DFT results

crystal, space group, system, theory, remark, average distance from each atom to its closest neighbor [Å], distance between the top and bottom atomic planes of the slab [Å], shortest interatomic contact [Å]
Sc3Mn2PdGe3, Amm2, "(010) surface, 22.5 Å film", DFT (PBEsol), not the ground state, 2.571, 21.42, 2.442